Compound  Symmetry  Theory  Result
rhombohedral Mg-Zr-Zn compound Mg₂ZrZn₉  R3̄m, #166  r2SCAN  absorptive part of the interband relative permittivity at 0.5 eV 109; absorptive part of the interband relative permittivity at 0.75 eV 43; absorptive part of the interband relative permittivity at 1 eV 30; absorptive part of the interband relative permittivity at 1.25 eV 36; absorptive part of the interband relative permittivity at 1.5 eV 39; absorptive part of the interband relative permittivity at 2 eV 28
Rb2Pb2S3  C2/c  r2SCAN+rVV10 shifted to the HSE06 gap  refractive index along the b axis at 589 nm 2.47; principal refractive index at 589 nm (axis close to the bc-plane normal) 2.49; n at 589 nm along the indicatrix axis 6° from the crystallographic c axis 2.72
orthorhombic Sr-Ga compound Sr₅Ga₆  Cmmm, #65  r2SCAN  Sr 4d partial density of states at the Fermi level per eV per Sr atom 0.54; Ga 4s partial density of states at the Fermi level per eV per Ga atom 0.010; Ga 4p partial density of states at the Fermi level per eV per Ga atom 0.70
triclinic nickel cobalt oxide Ni₂Co₃O₈  P1̄, #2  r2SCAN+U  average QTAIM charge of Ni 1.42 e; average QTAIM charge of Co 1.60 e; average QTAIM charge of O -0.96 e
orthorhombic sodium calcium fluoride NaCaF₃  Pnma, #62  r2SCAN  electron effective mass me* along the b direction 0.58 mₑ; me*[001] 0.59 mₑ; a-axis electron effective mass 0.59 mₑ
tetragonal scandium platinum germanide ScPt₇Ge₂  I4/mmm, #139  r2SCAN  N(EF) including spin-orbit coupling 0.26 per eV per atom
orthorhombic barium promethium silver telluride BaPmAgTe₃  Cmcm, #63  r2SCAN+rVV10 shifted to the HSE06 gap  RI at 589 nm (along a) 3.26; refractive index along the b axis at 589 nm 3.23; refractive index n in the crystallographic c direction at λ = 589 nm 3.26
monoclinic potassium titanium chloride K₃TiCl₇  Cm, #8  r2SCAN+rVV10  calculated minimum direct energy gap 2.18 eV
hexagonal tantalum gallium nitride Ta₂GaN  P6₃/mmc, #194  r2SCAN  bulk elastic modulus 234 GPa
tetragonal barium zirconium oxide Ba₂Zr₂O₅  P4/mmm, #123  r2SCAN  average QTAIM atomic volume of Ba 23.7 Å^3; average QTAIM atomic volume of Zr 14.8 Å^3; average QTAIM atomic volume of O 14.0 Å^3
orthorhombic Y-Cu-Zn compound Y₂Cu₅Zn₅  Pmmm, #47  r2SCAN  absorptive part of the interband relative permittivity at 0.5 eV 110; absorptive part of the interband relative permittivity at 0.75 eV 51; absorptive part of the interband relative permittivity at 1 eV 23; absorptive part of the interband relative permittivity at 1.25 eV 19; absorptive part of the interband relative permittivity at 1.5 eV 15; absorptive part of the interband relative permittivity at 2 eV 7.2
tetragonal palladium indium selenide Pd₅InSe  P4/mmm, #123  r2SCAN  unscreened intraband plasma energy 3.37 eV; lowest of the three principal unscreened plasma energies 3.26 eV; plasmonic quality factor −ε1/ε2 at 633 nm 0.40; total solar absorptance of an opaque surface 39 %; VLT (10 nm film) 24 %; spectral extent of optical hyperbolicity 0.00 eV
cubic K₂B₆H₆  Fm3̄m, #225  r2SCAN  formation enthalpy -0.4 eV/atom
tetragonal silver indium aluminum selenide AgIn₄AlSe₈  P4̄2m, #111  r2SCAN+rVV10 shifted to the HSE06 gap  calculated offset of the absorption onset above the band gap 0.17 eV; direct absorption edge (α = 10 μm⁻¹) 2.95 eV; α_dir(589 nm) 4.1 per μm; ideal PCE at 0.5 μm absorber thickness (direct transitions only) 26.2 %
triclinic radium strontium cobalt oxide RaSr₃Co₄O₁₂  P1, #1  r2SCAN+U  Co 3d electron count per atom (filled states) 6.9; occupied Co 3d band centre relative to the VBM -3.34 eV; O 2p electron count per atom (filled states) 5.0; occupied O 2p band centre relative to the VBM -2.34 eV
monoclinic barium zinc tin sulfide BaZnSn₂S₆  C2/c, #15  r2SCAN+rVV10  electron density-of-states effective mass 0.45 mₑ; NC (300 K) 7.5e+18 cm^-3; energy separation between the two lowest conduction bands 0.36 eV; valence-band hole effective mass 1.0 mₑ; valence band DOS mass 1.2 mₑ; valence band effective density of states Nv at room temperature 3.1e+19 cm^-3
hexagonal lanthanum nickel tin germanide La₃NiSn₃Ge₂  P6̄2m, #189  r2SCAN  Ge 4p electron count per atom (filled states) 2.7; EF-referenced center of mass of the occupied Ge 4p partial DOS -2.37 eV
hexagonal Mn-Cu-In compound MnCu₄In  P6₃mc, #186  r2SCAN  shear modulus of elasticity 46.7 GPa; Young's modulus 125 GPa; Poisson's ratio σ 0.34; density ρ 8.55 g cm⁻³; bulk modulus (K) 127 GPa; universal elastic anisotropy (AU) 0.16
hexagonal Sr-Pd-Sn compound SrPdSn  P6̄2m, #189  r2SCAN  shortest Pd–Sn distance 2.87 Å; shortest Sr–Pd distance 3.16 Å
Sr2Pb2ErCu3O8  P4/mmm  r2SCAN shifted to the HSE06 gap  n∞ 2.44; optical dielectric constant 5.97; RI at 589 nm 2.73; double refraction at long wavelengths 0.184; birefringence at 589 nm 0.325; direct absorption edge (α = 1 μm⁻¹) 2.26 eV
triclinic C₁₃H₁₅ClO₇  P1, #1  r2SCAN+rVV10  b-axis hole mass mh,b 2.0 mₑ; hole effective mass at 7° from the a* axis 7.7 mₑ
tetragonal Ba₂Zn₂GeSi  P4mm, #99  r2SCAN  stiffness coefficient c11 76.9 GPa; stiffness coefficient c12 15.8 GPa; stiffness coefficient c13 21.1 GPa; stiffness coefficient c33 43.9 GPa; stiffness coefficient c44 20.8 GPa; stiffness coefficient c66 43.2 GPa
cubic Sc-Zn-In compound Sc₂ZnIn  Fm3̄m, #225  r2SCAN  reflectance at 450 nm 48 %; reflectance at 550 nm 53 %; reflectance at 633 nm 55 %; reflectance at 650 nm 56 %
tetragonal Sr-Mg-Zn compound Sr₃MgZn₂  P4/mmm, #123  r2SCAN  perceptual lightness L* 82; CIELAB a* 0.00; b* coordinate in CIELAB colour space 1; chroma C* 1